Calculated properties

With r2SCAN + spin-orbit coupling, we obtain for electrons in ZnScF5 (space group C2/c) a 600 K Seebeck coefficient when doped to 1e+18 carriers per cubic centimeter of -572 μV K⁻¹, a 600 K Seebeck coefficient when doped to 1e+19 carriers per cubic centimeter of -375 μV K⁻¹, a 600 K Seebeck coefficient when doped to 1e+20 carriers per cubic centimeter of -195 μV K⁻¹ and a 600 K Seebeck coefficient when doped to 1e+21 carriers per cubic centimeter of -89 μV K⁻¹.
With DFT (r2SCAN), we obtain for yttrium oxytungstate (Y2WO6) (space group P212121) (T = 600 K) a lattice thermal conductivity (κ_l) along [100] of 2.1 W/m·K, a LTC along the b-axis of 2.0 W/m·K and a lattice thermal conductivity along the c axis of 2.0 W/m·K.